First-principles data

## Sc<sub>2</sub>AuGa<sub>3</sub> (P3m1, trigonal)
r²SCAN+SOC results
density of states within about 0.2 eV of the Fermi level: 0.222 states/eV per atom

## Sr<sub>2</sub>CuI<sub>6</sub> (C2/m, monoclinic)
rVV10 results
density of states within about 0.2 eV of the Fermi level: 0.648 states/eV per atom
spin polarisation near the Fermi level: -15.42 %
largest spin moment on one atom: 0.255 μB

## Hf4AuC2P (P-6m2)
r²SCAN results
density of states within about 0.2 eV of the Fermi level: 0.386 states/eV per atom

## CuAl (Pm-3m, cubic)
rSCAN results
density of states within about 0.2 eV of the Fermi level: 0.293 states/eV per atom
mean Fermi velocity: 8.983 10⁵ m/s

## Al<sub>3</sub>Ni<sub>2</sub> (Immm, orthorhombic), +2% (100) biaxial strain
GGA-PBEsol results
density of states within about 0.2 eV of the Fermi level: 0.437 states/eV per atom
energy relative to the unstrained cell: 7.571 meV/atom
mean in-plane stress, positive in tension: 4.490 GPa

## AgSn<sub>2</sub> (Fm-3m, cubic)
r²SCAN+SOC results
remark: doubtful
density of states within about 0.2 eV of the Fermi level: 0.488 states/eV per atom
mean Fermi velocity: 10.60 10⁵ m/s

## VRhSb (F-43m, cubic), under 2.5 GPa pressure
TM results
density of states within about 0.2 eV of the Fermi level: 0.790 states/eV per atom
mean Fermi velocity: 1.805 10⁵ m/s
spin polarisation near the Fermi level: 99.94 %
largest spin moment on one atom: 1.091 μB

## ZrCr<sub>2</sub>Mn (F-43m, cubic)
HISS results
density of states within about 0.2 eV of the Fermi level: 0.656 states/eV per atom
mean Fermi velocity: 4.295 10⁵ m/s

## ordered Sn<sub>0.2</sub>Ge<sub>0.8</sub> (Imma, orthorhombic), +2.4% (100) biaxial strain
vdW-DF-cx results
density of states within about 0.2 eV of the Fermi level: 0.077 states/eV per atom

## In3GaBi4 (I-42m)
SOGGA11 results
density of states within about 0.2 eV of the Fermi level: 0.080 states/eV per atom

## Pt<sub>2</sub>AuMg<sub>3</sub> (P4/mmm, tetragonal), under 3 GPa pressure
HSE results
density of states within about 0.2 eV of the Fermi level: 0.211 states/eV per atom

## Sc<sub>2</sub>PdGa<sub>3</sub> (P3m1, trigonal)
r²SCAN+SOC results
density of states within about 0.2 eV of the Fermi level: 0.528 states/eV per atom

## W<sub>2</sub>V<sub>2</sub>Si<sub>3</sub>Ge (Pm, monoclinic), constrained to the W<sub>2</sub>Ti<sub>2</sub>Si<sub>3</sub>Ge lattice
r²SCAN+SOC results
density of states within about 0.2 eV of the Fermi level: 0.669 states/eV per atom

## Pd<sub>3</sub>In<sub>2</sub>S<sub>2</sub> (R-3m, rhombohedral)
GGA-PBEsol results
density of states within about 0.2 eV of the Fermi level: 0.427 states/eV per atom
shear modulus (Hill average): 27.65 GPa
Young's modulus (Hill average): 74.83 GPa
elastic constant C11: 115.9 GPa
elastic constant C12: 70.45 GPa
elastic constant C13: 60.57 GPa

## NbPS (Immm, orthorhombic)
HSE results
density of states within about 0.2 eV of the Fermi level: 0.290 states/eV per atom

## Ag<sub>2</sub>CuAl<sub>3</sub> (Pm, monoclinic)
DFT-LDA results
density of states within about 0.2 eV of the Fermi level: 0.314 states/eV per atom

## InCu (Pmma)
GGA-PBEsol results
density of states within about 0.2 eV of the Fermi level: 0.267 states/eV per atom
mean Fermi velocity: 9.800 10⁵ m/s

## WZr<sub>3</sub>Si<sub>3</sub>Ge (Pm, monoclinic)
HSE results
density of states within about 0.2 eV of the Fermi level: 0.392 states/eV per atom

## Sc6TaVO2 (Fm-3m)
WC results
density of states within about 0.2 eV of the Fermi level: 1.031 states/eV per atom
spin polarisation near the Fermi level: -38.31 %
largest spin moment on one atom: 2.285 μB

## NbAg<sub>4</sub> (I4/m, tetragonal), -1% (001) biaxial strain
WC results
density of states within about 0.2 eV of the Fermi level: 0.953 states/eV per atom

## CdY<sub>2</sub>Ag (P4/mmm, tetragonal)
GGA-PBEsol results
density of states within about 0.2 eV of the Fermi level: 1.011 states/eV per atom
mean Fermi velocity: 2.758 10⁵ m/s
shear modulus (Hill average): 26.15 GPa
Young's modulus (Hill average): 69.65 GPa
elastic constant C11: 89.78 GPa
elastic constant C12: 59.53 GPa

## TaNb<sub>2</sub>Mo<sub>5</sub> (I4/mmm, tetragonal), constrained to the TaW<sub>2</sub>Mo<sub>5</sub> lattice
r²SCAN results
density of states within about 0.2 eV of the Fermi level: 0.470 states/eV per atom

## CoNi<sub>2</sub>Ga<sub>3</sub> (P4/mmm, tetragonal), under 2 GPa pressure
AM05 results
density of states within about 0.2 eV of the Fermi level: 0.550 states/eV per atom

## VRuIr6 (P4/mmm)
GGA-PBEsol results
density of states within about 0.2 eV of the Fermi level: 0.862 states/eV per atom
shear modulus (Hill average): 237.7 GPa
Young's modulus (Hill average): 586.0 GPa
elastic constant C11: 712.1 GPa
elastic constant C12: 140.1 GPa
elastic constant C13: 244.8 GPa